Q: What does DFT (LDA) give for SrHfTeO6 (#149)?
A: The heat of formation is -2.72 eV per atom.

Q: What does DFT-r2SCAN give for Ag8Cd (#139)?
A: The heat of formation is -0.02 eV per atom.

Q: What does PET-MAD-S 1.6 (machine-learned potential) give for Zr3Ir2PdGaAl2 (Amm2)?
A: The heat of formation is -0.95 eV per atom.

Task: estimate the DFT-HSE06 result for In2CuGeO5 (#156) (remark: doubtful: it includes the strain energy of another functional's geometry).
Answer: heat of formation -0.94 eV per atom

Task: estimate the rVV10 result for GeWSSe3 (#6).
Answer: heat of formation -0.29 eV per atom

Q: What does PBEsol+D3(BJ) give for Cd2Al2Se3Te2 (P-3m1) (remark: doubtful: it includes the strain energy of another functional's geometry)?
A: The heat of formation is -0.43 eV per atom.

Task: estimate the r2SCAN+rVV10 result for ScPd6Sn2 (#189).
Answer: heat of formation -0.64 eV per atom

Q: What does DFT-HSE06 give for RbYIn2I6 (#146)?
A: The heat of formation is -1.26 eV per atom.

Task: estimate the PET-OMAD-S (machine-learned potential) result for CaPdSn2 (Pnma).
Answer: heat of formation -0.68 eV per atom

Q: What does SevenNet-l3i5 (machine-learned potential) give for Rb2Li2RhO4 (C2/m)?
A: The heat of formation is -1.31 eV per atom.

Q: What does PET-OMAD-S (machine-learned potential) give for SrIn2 (#191)?
A: The heat of formation is -0.44 eV per atom.

Q: What does r2SCAN+D3(BJ) give for V2MoSe6 (#1) (P1 ordering)?
A: The heat of formation is -0.72 eV per atom.

Task: estimate the HSE06+D3(BJ) result for B4NP2As (#25).
Answer: heat of formation 0.22 eV per atom

Task: estimate the MACE-MPA-0 (machine-learned potential) result for Ta5VPt2 (#115).
Answer: heat of formation -0.44 eV per atom

Task: estimate the DFT-PBEsol result for Li2BaCrO4 (I-42m).
Answer: heat of formation -2.22 eV per atom

Task: estimate the DFT-PBEsol result for YPd2Ge2 (#129).
Answer: heat of formation -0.83 eV per atom

Task: estimate the DFT-PBEsol result for Dy2Pt5Si2 (#123).
Answer: heat of formation -1.09 eV per atom

Q: What does SevenNet-l3i5 (machine-learned potential) give for FePtPd2 (#156)?
A: The heat of formation is 0.00 eV per atom.

Task: estimate the DFT-r2SCAN result for Tl2InBi3 (#123).
Answer: heat of formation 0.07 eV per atom

Task: estimate the DFT-r2SCAN result for Tl2PdF3I (#38).
Answer: heat of formation -1.47 eV per atom

Task: estimate the DFT-r2SCAN result for Y3Se2 (R-3m).
Answer: heat of formation -1.63 eV per atom

Task: estimate the DFT-r2SCAN result for Ti2Ta2CoAl7 (#44).
Answer: heat of formation -0.36 eV per atom

Task: estimate the DFT-r2SCAN result for Co2Pt3Ni2 (R3m) (remark: doubtful: it includes the strain energy of another functional's geometry).
Answer: heat of formation 0.00 eV per atom

Q: What does PET-MAD-S 1.6+D3(BJ) (machine-learned potential) give for C7H3F2N (P21/m)?
A: The heat of formation is -0.26 eV per atom.